transition-state theory on ωB97M-V//r2SCAN+rVV10 gives the etch step (*O)3SiF + FNO(g) → (*O)2SiF2 + *ONO (FNO breaking the Si-O back bond) on α-cristobalite SiO2(101) with 4.9 single silanols per nm² (1.63 nm² cell) (remark: r2SCAN+rVV10 missed its lab check on barriers; a lower path may exist) a log10 of the rate of crossing the barrier in s⁻¹ (from the gas at 1 Torr, per free site, 25 °C) of -7.3, a log10 of the rate of crossing the barrier in s⁻¹ (from the gas at 1 Torr, per free site, 250 °C) of -3.9, a log10 of the rate of crossing the barrier in s⁻¹ (from the gas at 1 Torr, per free site, 600 °C) of -1.9, a log10 of the rate constant of crossing the barrier in s⁻¹ (from the adsorbed state, 25 °C) of -3.5, a log10 of the rate constant of crossing the barrier in s⁻¹ (from the adsorbed state, 250 °C) of 2.8 and a log10 of the rate constant of crossing the barrier in s⁻¹ (from the adsorbed state, 600 °C) of 6.1. transition-state theory on r2SCAN+rVV10 gives the reaction GeH4(g) + Cl* → H* + GeH3Cl(g) (exchange with a surface group; the two bonds swap partners) at a surface Si atom on Cl-covered Si(001)-2×1, strained by +3.0% in its plane (A = 2.51 nm² per surface cell) (remark: not checked against measurements) a log10 of the rate of crossing the barrier in s⁻¹ (from the gas at 1 Torr, per free site, 400 °C) of -7.9, a log10 of the rate of crossing the barrier in s⁻¹ (from the gas at 1 Torr, per free site, 600 °C) of -5.3, a log10 of the rate of crossing the barrier in s⁻¹ (from the gas at 1 Torr, per free site, 800 °C) of -3.6 and a log10 of the rate of crossing the barrier in s⁻¹ (from the gas at 1 Torr, per free site, 1000 °C) of -2.4.